Calculated properties

| crystal | space group | theory | result |
|---|---|---|---|
| hafnium tin oxide (HfSnO4) | No. 65 | PBE | total energy with respect to the P-4m2 structure -85.06 meV atom⁻¹ |
| copper cadmium iron fluoride (CuCdFeF6) | No. 163 | PBE+U | volume 14 A^3/atom |